formula; case; functional; remark; result
carbon solute at the Σ3[1-10](111) symmetrical tilt grain boundary in body-centered cubic molybdenum; most stable site, one solute atom per 0.69 nm²; r²SCAN; -; "smallest C-Mo spacing around the C solute 2.11 Å; net Bader charge of the C solute -1.49 e; volume of the Voronoi polyhedron around the C solute 10.4 Å3"
carbon segregated at the Mo(001)∥TiN(001) coincidence interface; most stable site, one solute atom per 0.79 nm², matched at 8:9 surface cells, rotated by 45°, TiN strained by -0.7% and -0.7%; r²SCAN; an idealized interface, with no sites tried inside the TiN; "smallest C-Mo spacing around the C solute 2.05 Å; smallest C-Ti spacing around the C solute 2.29 Å; net Bader charge of the C solute -1.58 e; volume of the Voronoi polyhedron around the C solute 10.1 Å3"
C at the Mo(110)/TaN(0001) coincidence interface with Ta-terminated WC-type TaN; most stable site, one solute atom per 1.05 nm², matched at 15:14 surface cells, rotated by 0.4°, TaN strained by 1.4% and -0.7%; r²SCAN; an idealized interface, with no sites tried inside the TaN; "smallest C-Mo spacing around the C solute 2.05 Å; smallest C-Ta spacing around the C solute 2.11 Å; net Bader charge of the C solute -1.86 e; volume of the Voronoi polyhedron around the C solute 9.6 Å3"